Computed values

[DFT (PBEsol)] NbPt₆Ni₂ (space group C2/m), (001) facet, slab thickness = 11.5 Å: computed band gap = 0.00 eV
[r2SCAN meta-GGA] Al₆PAs₄Sb (space group Pm), Te_{Sb} center, substitution level 1/4: a = 7.020 Å, length of lattice vector b = 4.037 Å, length of lattice vector c = 9.909 Å, avg. dopant–NN distance (4 neighbors) = 2.681 Å, lattice volume change on a per-atom basis = -0.314 %